First-principles data

Mo2C in P-31m was studied in SevenNet-l3i5 (machine-learned potential), where its E_form equals -0.19 eV per atom. Measurements on Mo2C (phase not stated) find a formation enthalpy of -10.9 kcal/mol (298 K). Mn3Co4Pt3 in P3m1 was studied in GGA-PBEsol (remark: doubtful: the run may have ended in a false, metastable or unconverged electronic or spin state), where its E_form equals 0.03 eV per atom. Within HSE06, Cu₈Ru in I4/mmm, tetragonal is found to have an E_form of 0.16 eV per atom. B₂SbAs in Cm, monoclinic (56% unlike-species pairs, Cm ordering) was studied in PET-MAD-S 1.6 (machine-learned potential), where its E_form equals 0.16 eV per atom.